{"compound": "interstitial H at the coincidence interface of tetragonal MoSi2(110) with β-Si3N4(0001)", "system": "most stable solute position, Γ = 1/0.53 atoms/nm², 3:1 interface supercell, twisted by 29.9°, Si₃N₄ lattice strained 3.1% and 2.8%", "method": "r2SCAN", "remark": "an idealized interface, with no sites tried inside the Si3N4", "closest H-Si separation at the solute atom [Å]": 1.71, "closest H-Mo separation at the solute atom [Å]": 1.72, "closest H-N separation at the solute atom [Å]": 2.33, "Q_Bader(H solute) [e]": -0.50, "Voronoi volume of the H solute [Å3]": 10.2}
{"compound": "gas-phase dissociative ionization e⁻ + Mo(MeCp)(CO)2(NO) → Mo(MeCp)(CO)2 + NO⁺ + 2 e⁻", "method": "B2GP-PLYP-D3(BJ)//ωB97X-D3(BJ)", "remark": "not checked against measurements", "thermodynamic threshold (T = 0 K) [eV]": 13.35}
{"compound": "gaseous Zr(OMe)2⁻", "system": "doublet, anion of: dimethoxozirconium", "method": "ωB97X-D3(BJ)", "Hirshfeld charge of the zirconium atom [e]": -0.20, "net Hirshfeld charge per methoxo group [e]": -0.40, "Hirshfeld spin population on the Zr atom": 1.01, "Hirshfeld spin population of each OMe group": 0}
{"compound": "amorphous SiO₂ surface bearing 4.1 OH groups per nm²", "system": "(2,4-dimethylpentadienyl)(ethylcyclopentadienyl)ruthenium adsorbed on a full inhibitor layer of (dimethylamino)trimethylsilane (bound by SiMe3(NMe2) + H* → SiC3H9* + C2H7N; 2.8 per nm²), surface cell area 1.45 nm²", "method": "HSE06-D3(BJ)//r²SCAN+rVV10", "remark": "not checked against measurements; one patch of a glass that a learned potential made; the slab has a lower form", "molecular adsorption energy (negative if bound) [eV]": -0.61}
{"compound": "Mo(110) (clean surface)", "system": "ordered monolayer of the thiol C12H26S (R-SH → RS* + ½ H2, R = dodecyl)", "method": "rev-vdW-DF2", "remark": "this kind of calculation missed its lab check", "coverage Γ of lowest E per molecule (tested at 3.58, 4.09 and 4.77) [molecules/nm²]": 3.58}
{"compound": "gaseous Ni(CO)4", "system": "name: tetracarbonylnickel", "method": "r²SCAN-D4//ωB97X-D3(BJ)", "remark": "the double hybrid and the other functionals disagree", "ionization energy (adiabatic) [eV]": 8.90}
{"compound": "bare (110) face of tungsten", "system": "dimethylbis(methylcyclopentadienyl)hafnium adsorbed, surface cell area 1.13 nm²", "method": "RPBE//r²SCAN+rVV10", "remark": "not checked against measurements; crowded by its periodic images; the adsorbed molecule has a nearly broken bond", "molecular adsorption energy (negative if bound) [eV]": 0.65}
{"compound": "amorphous InGaZnO4", "system": "O atom (bonded to 1 In, 1 Ga and 1 Zn; to 1 In, 2 Ga and 1 Zn without the defect; 2.71 Å from the defect) at an O vacancy holding two H (charge +2; as one H on metal and a hydroxyl; the missing O was bonded to 1 In, 1 Ga and 1 Zn; nearest metals Zn at 1.9 Å, Ga at 2.0 Å, In at 2.5 Å, Ga at 2.7 Å and Ga at 3.1 Å)", "method": "LAK on r²SCAN geometries", "remark": "such values missed their lab check; a learned potential made the glass; the sign means little, as η is near 1", "C_Q (e²qQ/h) of ¹⁷O [MHz]": -3.31}
{"compound": "(2̄01) slab in vacuum with 2 cation layers cleaved from bulk θ-Al₂O₃ (space group C2/m)", "system": "indexed with a = 11.8 Å, b = 2.9 Å, c = 5.6 Å, no adsorbates", "method": "LDA on r²SCAN+rVV10 geometries", "remark": "not checked against measurements; the film left that phase as it relaxed, and what it became depends on the search", "slab energy in excess of the bulk crystal divided by the total area of both surfaces [J m⁻²]": 1.161, "energy relative to the bulk α (corundum, R-3c) phase [meV per cation]": 872.7, "absolute vacuum-level difference between the two surfaces [eV]": 1.56}
{"compound": "wurtzite zinc monoxide", "system": "O vacancy (V_O), charge +2, atom: O with 4 Zn at 1.90 to 2.01 Å, 3.2 Å from the defect", "method": "HSE06 ΔSCF on r²SCAN geometries", "remark": "such values missed their lab check", "binding-energy shift of the O 1s photoemission peak from its position in the defect-free material [eV]": 1.04}
{"compound": "gas-phase reaction SbFCl2 → SbCl2 + F", "method": "a collision-limit estimate on CCSD(T)//PBE0-D3(BJ)", "remark": "not checked against measurements", "log10 k∞ (s⁻¹), upper bound, 200 °C": -32.3, "log10 k∞ (s⁻¹), upper bound, 300 °C": -23.7, "log10 k∞ (s⁻¹), upper bound, 400 °C": -17.7}
{"compound": "gas-phase dissociative ionization e⁻ + Mn(MeCp)(CO)2 → Mn(MeCp)(CO) + CO⁺ + 2 e⁻", "method": "PBE0-D3(BJ)//ωB97X-D3(BJ)", "remark": "not checked against measurements; a ground state's spin is unsure", "thermodynamic threshold (T = 0 K) [eV]": 15.11}
{"compound": "gaseous nPrOH", "system": "name: 1-propanol", "method": "PBE0-D3(BJ)//ωB97X-D3(BJ)", "vertical ionisation energy (VIE) [eV]": 10.31, "ionization energy (adiabatic) [eV]": 9.61}
{"compound": "I2 stacking fault on (0001) in a random wurtzite Ga0.25Al0.75N alloy", "system": "no segregation", "method": "HSE06 on r²SCAN geometries", "remark": "the same calculation in r2SCAN missed its lab check", "γSF [mJ/m²]": 161}
{"compound": "Ga₂O₃ in the amorphous phase", "system": "Ga atom (bonded to 5 O; to 4 O without the defect; 3.35 Å from the defect) at an O vacancy (charge +2; the missing O was bonded to 3 Ga; nearest metals Ga at 2.3 Å, Ga at 2.4 Å, Ga at 2.7 Å, Ga at 3.0 Å and Ga at 3.3 Å)", "method": "LAK on r²SCAN geometries", "remark": "such values missed their lab check; a learned potential made the glass", "⁷¹Ga NMR quadrupolar coupling parameter C_Q [MHz]": 17.7}
{"compound": "isolated system of one neutral selenium atom and one neutral tin atom", "system": "lowest-lying state found, measured from the free-atom dissociation limit", "method": "scalar-relativistic Hartree-Fock", "remark": "not checked against measurements", "interaction energy at a separation of 0.3 Å [eV]": 10188.1, "interaction energy at a separation of 0.35 Å [eV]": 6901.6, "interaction energy at a separation of 0.4 Å [eV]": 4889.7, "interaction energy at a separation of 0.45 Å [eV]": 3440.9, "interaction energy at a separation of 0.5 Å [eV]": 2476.9, "interaction energy at a separation of 0.6 Å [eV]": 1396.5}